{"formula": "Bi3W deposited on a-Al2O3", "xc": "r2SCAN with HSE06 band edges", "remark": "a learned potential made the glass; doubtful", "hole barrier [eV]": 4.119}
{"formula": "crystalline Ir3Pt deposited on a-Al2O3, with 4.5 interfacial O atoms per nm²", "xc": "r2SCAN with HSE06 band edges", "remark": "a learned potential made the glass; doubtful", "hole barrier [eV]": 2.291}
{"formula": "a-Al0.6Be0.4O1.11N0.12/4H-SiC interface", "xc": "r2SCAN with hybrid band edges", "remark": "a learned potential made the glass", "hole barrier [eV]": 2.364}
{"formula": "largely disordered ReSc on amorphous ZrO2 with 2 O/nm² between them", "xc": "r2SCAN with HSE06 band edges", "remark": "a learned potential made the glass; doubtful", "hole barrier [eV]": 4.164}
{"formula": "largely disordered RuZr on amorphous HfO2", "xc": "r2SCAN with HSE06 band edges", "remark": "a learned potential made the glass; doubtful", "hole barrier [eV]": 4.268}
{"formula": "TlSi deposited on a-Al2O3", "xc": "r2SCAN with HSE06 band edges", "remark": "a learned potential made the glass; doubtful", "hole barrier [eV]": 4.274}
{"formula": "largely disordered Ca deposited on a-Al2O3", "xc": "r2SCAN with HSE06 band edges", "remark": "a learned potential made the glass; doubtful", "hole barrier [eV]": 5.438}
{"formula": "largely disordered Lu3Ca on amorphous HfO2", "xc": "r2SCAN with HSE06 band edges", "remark": "a learned potential made the glass; doubtful", "hole barrier [eV]": 4.594}